Simulation summary

formula	space group	case	functional	remark	surface formation energy [J/m2]	lab value
HgCd3S2Se2	No. 160	(11-20) facet, t_film = 8.4 Å	HSE06 hybrid DFT	-	0.28	-
CaZnSbH	R3m	(11-20) surface, 6.4 Å film	BLYP+D3(BJ)	-	0.93	-
GaNiPdSc	No. 216	(110) facet, t_film = 4.3 Å	SevenNet-l3i5 (machine-learned potential)	-	0.94	-
PdVNb6	No. 139	(100) facet, t_film = 4.6 Å	r2SCAN meta-GGA	-	2.22	-
Ga2Nb2Hf	No. 127	(100) facet, t_film = 17.5 Å	r2SCAN meta-GGA	-	2.64	-
YCo2BGe	I4mm	(100) surface, 3.7 Å film	HSE12	doubtful: it includes the strain energy of another functional's geometry	2.32	-
RhRu	No. 164	(10-11) facet, t_film = 9.0 Å	HSE06 hybrid DFT	doubtful: it includes the strain energy of another functional's geometry	3.16	-
Bi	No. 194	(11-20) facet, t_film = 10.7 Å	DFT (PBEsol)	-	0.24	Bi (phase not stated): mean surface energy 0.521 J/m² (512 K, in vacuum or argon)
Bi2CdBa2	No. 36	(100) facet, t_film = 10.0 Å	HSEsol	doubtful: it includes the strain energy of another functional's geometry	0.63	-
AlZr6As2	No. 189	(10-10) facet, t_film = 6.3 Å	DFT (PBEsol)	-	1.84	-
In7Mg2	No. 162	(0001) facet, t_film = 21.9 Å	DFT-LDA	doubtful: it includes the strain energy of another functional's geometry	0.71	-
TaHfSi	No. 129	(100) facet, t_film = 7.6 Å	DFT (PBEsol)	-	2.69	-
L12 Ni3Pt	-	(311) facet, t_film = 5.4 Å	HSE06 hybrid DFT	doubtful: it includes the strain energy of another functional's geometry	1.58	-
Al8Ru	No. 139	(001) facet, t_film = 7.8 Å	PET-OMat-S (machine-learned potential)	-	1.06	-
MgPb2Sn2S5	R3m	(11-20) surface, 4.0 Å film	DFT (PBEsol)	-	0.21	-
YPt2Al	P63/mmc	(10-10) surface, 7.5 Å film	r2SCAN meta-GGA	-	1.92	-
Zn3CdSe2Te2	No. 160	(11-20) facet, t_film = 8.4 Å	DFT (PBEsol)	-	0.31	-
WGeAs	C2/m	(110) surface, 12.1 Å film	r2SCAN meta-GGA	-	1.56	-
Rb3O4F	No. 139	(100) facet, t_film = 10.1 Å	HSE12s	doubtful: it includes the strain energy of another functional's geometry	0.04	-
MoNb2HfC4	No. 12	(010) facet, t_film = 7.9 Å	r2SCAN meta-GGA	-	3.13	-
Rh3Hf2Y	No. 123	(101) facet, t_film = 9.2 Å	vdW-DF3-opt1	doubtful: it includes the strain energy of another functional's geometry	2.13	-
Heusler SnCo2Ti	-	(110) facet, t_film = 8.5 Å	DFT (PBEsol)	-	1.82	-
CoFe2Mn3	No. 35	(010) facet, t_film = 7.9 Å	MACE-MPA-0 (machine-learned potential)	-	2.36	-
VCa3N3	No. 63	(001) facet, t_film = 10.0 Å	r2SCAN meta-GGA	-	0.94	-
WCo3Al2	P4/mmm	(110) surface, 7.7 Å film	PET-OMat-S (machine-learned potential)	-	2.48	-
ZnK4Sb2	No. 166	(10-10) facet, t_film = 6.9 Å	PET-OMat-S+D3(BJ) (machine-learned potential)	-	0.44	-
PdTe	R3m	(11-20) surface, 22.1 Å film	HSE06 hybrid DFT	doubtful: it includes the strain energy of another functional's geometry	0.34	-
Ra2LaOsO6	Fm-3m	(110) surface, 12.2 Å film	r2SCAN meta-GGA	not the ground state	1.26	-
hexagonal Laves phase V2Zr	-	(10-10) facet, t_film = 4.5 Å	HSE12s	doubtful: it includes the strain energy of another functional's geometry	1.87	-
B4PAs2Sb	No. 8	(010) facet, t_film = 6.8 Å	r2SCAN meta-GGA	-	1.45	-
SrPb2F6	Immm	(110) surface, 10.1 Å film	DFT-LDA	doubtful: it includes the strain energy of another functional's geometry	0.39	-
Ni3Pt4Ta2	No. 12	(001) facet, t_film = 22.6 Å	EAM (force field)	-	2.11	-